{"formula": "K2MgB7P9", "sg": "P1", "xc": "r²SCAN+rVV10", "net magnetic moment [μB per atom]": 0.00}